Computed values

r²SCAN predicts that a Ga atom (with a share of the trapped electrons; neighbours O at 1.88, 1.90 and 1.94 Å; nearest metal Ga at 2.37 Å; 1.02 Å from the defect) at an O vacancy with one H 3.0 Å away (charge -1; as H on metal; the missing O was bonded to 3 Ga; the metals nearest to the vacant site are Ga at 1.0 Å, Ga at 1.8 Å, Ga at 2.5 Å, Ga at 3.0 Å and Ga at 3.2 Å) in a-Ga2O3 (remark: such values missed their lab check; a learned potential made the glass; metals trap two of the electrons; includes a lasting rearrangement of the glass) has a quadrupole coupling C_Q of ⁷¹Ga of -24.9 MHz and a field-gradient asymmetry η of 0.74.

HSE06 on r²SCAN geometries gives a Ga atom (with a share of the trapped electrons; neighbours O at 1.84, 1.86 and 1.87 Å; nearest metal In at 2.58 Å; 1.82 Å from the defect) at an O vacancy holding one H (charge -1; as H on metal; the missing O was bonded to 1 In and 2 Ga; nearest metals Ga at 1.8 Å, In at 2.1 Å, Ga at 2.1 Å, Ga at 3.4 Å and Ga at 3.6 Å) in amorphous In-Ga oxide (In:Ga = 1:5) (remark: such values missed their lab check; a learned potential made the glass; metals trap two of the electrons, and in HSE06 such forms are almost never as stable as charge +1) a quadrupole coupling C_Q of ⁷¹Ga of 20.7 MHz and a field-gradient asymmetry η of 0.67.

LAK on r²SCAN geometries gives a Ga atom (bonded to 4 O; 3.11 Å from the defect) at interstitial H (charge +1; as a hydroxyl; nearest metals Zn at 2.3 Å, Ga at 2.4 Å, Zn at 2.8 Å, Ga at 3.0 Å and Ga at 3.1 Å) in amorphous oxide of Ga and Zn in the atomic ratio 2:1 (remark: such values missed their lab check; a learned potential made the glass; the sign means little, as η is near 1) a quadrupole coupling C_Q of ⁷¹Ga of 15.3 MHz.

LAK on r²SCAN geometries predicts that a Ga atom (neighbours O at 1.92, 1.96, 1.99 and 2.06 Å; H at 1.60 Å; nearest metal Ga at 2.87 Å; 1.6 Å from the defect) at interstitial H (charge -1; as H on metal; nearest metals Ga at 1.6 Å, Zn at 2.0 Å, Ga at 3.1 Å, Zn at 3.1 Å and Zn at 3.2 Å) in amorphous Ga-Zn oxide (Ga:Zn = 5:1) (remark: such values missed their lab check; a learned potential made the glass; usually not the lowest form at this charge; includes a lasting rearrangement of the glass) has a quadrupole coupling C_Q of ⁷¹Ga of 30.8 MHz and a field-gradient asymmetry η of 0.84.

HSE06 on r²SCAN geometries predicts that a Ga atom (bonded to 4 O and 1 H; to 4 O without the defect; 1.78 Å from the defect) at an O vacancy holding one H (charge +1; as H on metal; the missing O was bonded to 1 Ga and 2 Zn; nearest metals Zn at 2.0 Å, Ga at 2.1 Å, Zn at 2.3 Å, Ga at 2.9 Å and Ga at 3.2 Å) in amorphous oxide of Ga and Zn in the atomic ratio 1:1 (remark: such values missed their lab check; a learned potential made the glass; the sign means little, as η is near 1) has a quadrupole coupling C_Q of ⁷¹Ga of 23.3 MHz.